Simulation summary

ordered Hg₀.₅Zn₀.₅S [Pna2₁], (010) face, thickness t = 15.9 Å by DFT-r2SCAN => computed band gap 1.53 eV
Y₂FeGa₆ [Fm3̄m], (111) face, thickness t = 4.9 Å by PBEsol+DMFT => computed band gap 0.00 eV
Sr₂ZnAl₃ [Cm] by DFT-HSE06 => computed band gap 0.00 eV
BaCdBiF, (100) slab, about 9 Å thick, orientation given in the ordered crystal's axes, with antimony in place of the outermost bismuth by HISS => computed band gap 1.26 eV
IrZnGa [P-62m] by DFT-r2SCAN => computed band gap 0.00 eV
Sn2Ge3C [Imm2] by HISS => computed band gap 0.00 eV
Ag₂MnCr₂S₆ [C2/m], (110) face, thickness t = 10.1 Å by PBEsol+DMFT => computed band gap 0.40 eV
NiS₂, (100) slab, thickness of about 9 Å, with substitution of the outermost S by Se by HISS => computed band gap 0.00 eV